DFT results

clean β-Ga2O3 (010) surface, ordered monolayer of the phosphonic acid C12H27O3P (R-PO(OH)2 → RPO3H* + H*, R = dodecyl, H* on a surface anion), 4.37 molecules per nm², 3 per cell by optB88-vdW on rev-vdW-DF2 geometries (remark: this kind of calculation missed its lab check; such changes were mostly too negative; protons moved, so the layer isn't quite the equation's product) => ΔΦ (vacuum level shift, no band bending) -0.92 eV
bare (111)-oriented palladium surface, ordered monolayer of the amine C12H27N (R-NH2 → RNH2*, R = dodecyl), 3.81 molecules per nm², 1 per cell by r²SCAN+rVV10 on rev-vdW-DF2 geometries (remark: this kind of calculation missed its lab check; r2SCAN+rVV10's magnetism here may be an artefact; such changes were mostly too negative) => work function shift relative to the uncoated surface -2.75 eV
clean rutile TiO2(110) slab, ordered monolayer of the thiol C11H22S (R-SH → RS* + H*, R = undec-10-enyl, H* on a surface anion), 5.23 molecules per nm², 2 per cell by optB88-vdW on rev-vdW-DF2 geometries (remark: this kind of calculation missed its lab check; sensitive to the slab's thickness; such changes were mostly too negative; not every molecule is bonded to the surface; protons moved, so the layer isn't quite the equation's product) => ΔΦ (vacuum level shift, no band bending) -0.60 eV
bare Pt(111), ordered monolayer of the amine C18H39N (R-NH2 → RNH2*, R = octadecyl), 4.28 molecules per nm², 2 per cell by optB88-vdW on rev-vdW-DF2 geometries (remark: this kind of calculation missed its lab check; such changes were mostly too negative; noisy by about 0.05 eV) => work function shift relative to the uncoated surface -3.39 eV
bare (100) surface of TiC, ordered monolayer of the carboxylic acid C9H18O2 (R-COOH → RCOO* + ½ H2, R = octyl), 3.57 molecules per nm², 1 per cell by r²SCAN+rVV10 on rev-vdW-DF2 geometries (remark: this kind of calculation missed its lab check; such changes were mostly too negative) => work function shift relative to the uncoated surface -0.39 eV
bare tetragonal SrTiO3(001), TiO2-ended, ordered monolayer of the sulfonic acid C12H26O3S (R-SO3H → RSO3* + H*, R = dodecyl, H* on a surface anion), 3.3 molecules per nm², 1 per cell by rev-vdW-DF2 (remark: this kind of calculation missed its lab check; such changes were mostly too negative) => ΔΦ (vacuum level shift, no band bending) -1.12 eV
bare (110)-oriented niobium surface, ordered monolayer of the thiol C18H38S (R-SH → RS* + ½ H2, R = octadecyl), 3.72 molecules per nm², 2 per cell by rev-vdW-DF2 (remark: this kind of calculation missed its lab check; such changes were mostly too negative) => work function shift relative to the uncoated surface -1.89 eV
bare (0001)-oriented rhenium surface, ordered monolayer of the amine C18H39N (R-NH2 → RNH2*, R = octadecyl), 4.36 molecules per nm², 2 per cell by r²SCAN+rVV10 on rev-vdW-DF2 geometries (remark: this kind of calculation missed its lab check; such changes were mostly too negative) => work function shift relative to the uncoated surface -3.03 eV
bare (111)-oriented nickel surface, ordered monolayer of the carboxylic acid C12H25NO2 (R-COOH → RCOO* + ½ H2, R = 11-aminoundecyl), 5.5 molecules per nm², 2 per cell by rev-vdW-DF2 (remark: this kind of calculation missed its lab check; such changes were mostly too negative) => work function shift relative to the uncoated surface -2.31 eV
bare (111)-oriented gold surface, ordered monolayer of C6H6O (R-OH → RO* + ½ H2, R = phenyl), 3.43 molecules per nm², 1 per cell by r²SCAN+rVV10 on rev-vdW-DF2 geometries (remark: this kind of calculation missed its lab check; such changes were mostly too negative; without the herringbone reconstruction) => work function shift relative to the uncoated surface -0.34 eV
bare WC(0001), ending in W, ordered monolayer of the phosphonic acid C6H7O3P (R-PO(OH)2 → RPO3H* + ½ H2, R = phenyl), 4.55 molecules per nm², 2 per cell by r²SCAN+rVV10 on rev-vdW-DF2 geometries (remark: this kind of calculation missed its lab check; such changes were mostly too negative) => work function shift relative to the uncoated surface -3.11 eV
bare (111)-oriented silver surface, ordered monolayer of the phosphonic acid C4H11O3P (R-PO(OH)2 → RPO3* + H2, R = butyl), 3.97 molecules per nm², 2 per cell by r²SCAN+rVV10 on rev-vdW-DF2 geometries (remark: this kind of calculation missed its lab check; such changes were mostly too negative) => work function shift relative to the uncoated surface 0.75 eV